[rev-vdW-DF2] monoclinic W2VS3Se3 (Cm), +1.5% biaxial strain in the (100) plane: mean atomic volume = 19.4 A^3/atom